Calculated properties

Q: What does LDA give for iridium-site gold (Au$_\text{Ir}$) (next to 2 Ir, 2 Ni and 6 Si) in monoclinic Ir$_2$PtNiSi$_4$ (Pm) (substituted fraction x = 1/8) (remark: doubtful: it includes the strain energy of another functional's geometry)?
A: The substitution energy E$_{sub}$ is 1.79 eV.

Task: estimate the GGA-PBE result for orthorhombic In$_3$P$_2$As (Imm2).
Answer: compression modulus 57 GPa

In the lab, CuI (γ, F-43m) shows a hole mass of 1.4 m_e.
Q: What does PBE+D3(BJ) give for trigonal copper(I) iodide (P3m1)?
A: The hole effective mass (harmonic mean over directions) is 0.642 m0.

Q: What does TPSS give for nitrogen-site sulfur (S$_\text{N}$) (next to 2 Hf, 1 Ti and 3 Zr) in monoclinic ordered Hf$_{0.25}$Zr$_{0.5}$Ti$_{0.25}$N (P2/m) (substituted fraction x = 1/16)?
A: The electronic DOS in a window of about ±0.4 eV centered on the Fermi energy is 0.356 states/eV per atom.

Q: What does PET-MAD-S 1.6 (machine-learned potential) give for monoclinic ordered Cd$_{0.25}$Hg$_{0.25}$Zn$_{0.5}$S (Cm)?
A: The min. optical phonon freq. at Γ (imag. as negative) is 28.01 cm⁻¹.

Q: What does PET-OMat-S (machine-learned potential) give for RuNiAl6 (P-6m2)?
A: The cell volume per atom is 15.1 Å³/atom.

Q: What does LDA give for the (100) surface of D022 TiAl3 (I4/mmm) (11.5 Å film) (remark: doubtful: it includes the strain energy of another functional's geometry)?
A: The specific surface energy is 2.09 J m⁻².

Q: What does GGA-PBE give for the (100) surface of Hf3Zr2TiN6 (C2/m) (4.7 Å film) (remark: doubtful: it includes the strain energy of another functional's geometry)?
A: The specific surface energy is 2.74 J m⁻².